When Ca4SeS3 (Pm-3m) is calculated with PET-MAD-S 1.6+D3(BJ) (machine-learned potential), the Debye characteristic temperature from elastic data is 422.9 K.

When tetragonal NbPdY (No. 107) is calculated with PBEsol, the Debye characteristic temperature from elastic data is 261.4 K.

We ran rigid-ion Morse (force field) on monoclinic Mg2O6SiSn (No. 9) and found that its Debye characteristic temperature from elastic data is 556.6 K.

When Ga3PAsSb (Imm2) is calculated with PET-OMat-S+D3(BJ) (machine-learned potential), the Debye characteristic temperature from elastic data is 306.4 K.

We ran PBEsol on orthorhombic ordered Ge0.375Si0.625 (No. 38) and found that its Debye characteristic temperature from elastic data is 483.2 K.

We ran PET-OMAD-S+D3(BJ) (machine-learned potential) on GaAl3B2N6 (Cm) and found that its Debye characteristic temperature from elastic data is 947.8 K.

When orthorhombic GeNiPdSi (No. 26) is calculated with PBEsol, the Debye characteristic temperature from elastic data is 421.6 K.

When LaY5Nb2O14 (C2/m) is calculated with MACE-MPA-0 (machine-learned potential), the Debye characteristic temperature from elastic data is 494.7 K.

When ZnGeO2 (Pm) is calculated with PBEsol, the Debye characteristic temperature from elastic data is 258.9 K.

When cubic CoFeTi2 (No. 225) is calculated with EAM (force field), the Debye characteristic temperature from elastic data is 370.9 K.

When trigonal Cd4Hg2S5Se (No. 156) is calculated with Stillinger-Weber (force field), the Debye characteristic temperature from elastic data is 266.8 K.

When tetragonal ordered Si0.5Ge0.5C (No. 115) is calculated with GFN1-xTB (tight binding), the Debye characteristic temperature from elastic data is 768.2 K.

When LiCa2Mg2B3N6 (Fmmm) is calculated with PET-OMat-S (machine-learned potential), the Debye characteristic temperature from elastic data is 507.2 K.

When trigonal Cs4I8InTl3 (No. 164) is calculated with PBE, the Debye characteristic temperature from elastic data is 87.70 K.

We ran PET-MAD-S 1.6 (machine-learned potential) on orthorhombic ordered In0.6Al0.4P (No. 44) and found that its Debye characteristic temperature from elastic data is 352.9 K.

We ran PET-OMAD-S (machine-learned potential) on tetragonal BaMoO8PbW (No. 82) and found that its Debye characteristic temperature from elastic data is 239.8 K.

When tetragonal AsCa4OSb (No. 107) is calculated with PBEsol, the Debye characteristic temperature from elastic data is 362.5 K.

We ran SevenNet-0 (machine-learned potential) on trigonal Ba2CoCuO6 (No. 164) and found that its Debye characteristic temperature from elastic data is 262.2 K.

When orthorhombic BaO6Sc2Zr (No. 26) is calculated with MACE-MPA-0 (machine-learned potential), the Debye characteristic temperature from elastic data is 498.2 K.

When monoclinic CrMoN6Ti4 (No. 12) is calculated with MACE-MPA-0 (machine-learned potential), the Debye characteristic temperature from elastic data is 680.4 K.

We ran MACE-MPA-0 (machine-learned potential) on monoclinic O8SiTiZr2 (No. 12) and found that its Debye characteristic temperature from elastic data is 695.0 K.

When MgCd4HgS6 (Cm) is calculated with SevenNet-0 (machine-learned potential), the Debye characteristic temperature from elastic data is 204.5 K.

We ran PBE on Ga2SbP (P-4m2) and found that its Debye characteristic temperature from elastic data is 309.4 K.

We ran r2SCAN on CsGaS2-mC16 and found that its Debye characteristic temperature from elastic data is 160.2 K.